compound  space group  system  theory  remark  D(E) averaged from about 0.4 eV below to about 0.4 eV above EF [states/eV per atom]
Ca6BiSiN2  Fm-3m  -  r²SCAN  -  0.511
GaAlNAs  Pmm2, No. 25  point defect Si_{N}, substituted fraction x = 1/8  r²SCAN  doubtful: the average over energy may be far from the value at the Fermi level itself, and can even change the other way  0.126
intermetallic AuCd3  Pm-3m, No. 221  point defect Pt_{Au}, substituted fraction x = 1/8  PBE  -  0.248
HfSnS4 (hafnium tin sulfide)  -  point defect Cl_{S} (next to 2 Hf and 1 Sn) in a sheet, 12.5% Cl-doped  PBE  -  0.160